Computed values

Calculations on rhombohedral CoNiSi4 (R-3m) with DFT-PBEsol yield a volume of 12.7 Å³ per atom.
Calculations on tetragonal Y5Ir3 (P4/ncc) with DFT-r2SCAN yield a formation energy of -0.88 eV per atom.